Computed values

Q: What does PET-OMat-S (machine-learned potential) give for the Nb-Ru-Co-Al compound NbRuCoAl in Pmmm, orthorhombic?
A: The G_H is 77.61 GPa, the Young's modulus (Voigt–Reuss–Hill average) is 205.9 GPa, the ν (Hill average) is 0.326, the polycrystalline longitudinal sound velocity is 6.063 km s⁻¹, the transverse sound velocity v_t of the polycrystalline aggregate is 3.079 km s⁻¹ and the θ_D from elastic constants is 424.3 K.

Task: estimate the LDA result for VIr4Co3 in I4/mmm (remark: doubtful: it includes the strain energy of another functional's geometry).
Answer: formation energy per atom -0.2 eV atom⁻¹

Q: What does MACE-MPA-0 (machine-learned potential) give for GaAl4As4Sb in Imm2, orthorhombic (+0.75% biaxial strain in the (001) plane)?
A: The atomic volume is 25 A^3/atom.

Q: What does SevenNet-l3i5 (machine-learned potential) give for La3Si2C2 in I4/mmm, tetragonal?
A: The formation energy per atom is -0.4 eV atom⁻¹.

Task: estimate the PBEsol result for TiCo7 in Fm-3m (-1.5% biaxial strain in the (001) plane).
Answer: volumetric mass density 9.026 g/cc, average nearest-neighbor distance ⟨d_NN⟩ 2.438 angstrom, d_min(Ti–first shell) 2.438 angstrom, distance from titanium to the furthest atom in its first coordination sphere 2.479 angstrom and out-of-plane strain ε_⊥ for the (001) orientation 1.803 %

Task: estimate the PBEsol result for Au2CuAlTe4 (gold copper aluminum telluride) in Aem2, orthorhombic (at 1 GPa).
Answer: atomic volume 28 A^3/atom

Q: What does WC give for silicon(IV) oxide in C2, monoclinic (remark: doubtful)?
A: The harmonic average of the effective mass of holes over crystal directions is 4.610 m_0.

Q: What does BEEF-vdW give for Al7P6Sb in Cm, monoclinic (+1.5% uniaxial strain along [010], other dimensions held)?
A: The calculated E_g^dir is 0.907 eV.